Calculated properties

beta-Ga2O3 [C2/m], Hf on Ga's site next to a vacancy of Ga, on the Ga site with 4 O neighbours at a mean 1.84 Å and the Ga site with 4 O neighbours at a mean 1.84 Å, net spin 1 μB at charge -1 and 0 μB at charge -2, in a metastable form at charge -1 by HISS (remark: it has rearranged away from the named sites; one charge is never the lowest (negative U); such values missed their lab check) → E_em^vert (e⁻ capture, initial q = -1) 1.74 eV, vertical excitation energy from the defect level to the CBM, initial charge state -2 4.69 eV
baddeleyite-type HfO2, Nb–Si complex (Nb(Hf)–Si(Hf)), spin state with total moment 1 μB for defect charge 0 and 2 μB for defect charge -1, metastable form of the defect at charge 0 by DFT-r2SCAN (remark: such energies were too low in their lab check) → E_em^vert (e⁻ capture, initial q = 0) 0.21 eV, vertical excitation energy from the defect level to the CBM, initial charge state -1 1.81 eV